DFT results

- single CH4 molecule on a suspended graphene membrane with a nanopore left by one missing six-membered ring and 6 oxygen atoms replacing the rim carbons: transition-state theory on r²SCAN+rVV10 (remark: not checked against measurements; rough, by a factor of ten or more; no tunnelling) per-pore rate of crossing the membrane barrier as log₁₀(r/s⁻¹), from the free gas at 25 °C and 1 bar -8.1, decadic logarithm of the pre-exponential factor for sheet penetration (s⁻¹ per opening, free-gas reference at 1 bar, 25 °C) 4.4, per-pore rate of crossing the membrane barrier as log₁₀(r/s⁻¹), from the free gas at 400 °C and 1 bar 0.0, decadic logarithm of the pre-exponential factor for sheet penetration (s⁻¹ per opening, free-gas reference at 1 bar, 400 °C) 5.5